Computed values

Q: What does PBEsol ΔSCF on r2SCAN geometries give for an O atom (bonded to 2 Hf at 2.02 to 2.05 Å and 1 Y at 2.27 Å; bonded to the added Y; 4.8 Å into the monoclinic HfO2(001) from the electrode's outer plane) at Y on Hf's site (2.9 Å into the monoclinic HfO2(001) from the electrode's outer plane) in a stack of Ti₃AlC(001)/monoclinic HfO₂(001)/Ti₃AlC(001) (remark: atoms' shifts narrowly missed their lab check; one small model of the interface; the stack's own moments are left out; the oxide's binding energies are probably too high)?
A: The core-level O 1s binding energy (from the Fermi level, calibrated to one measured line) is 531.23 eV.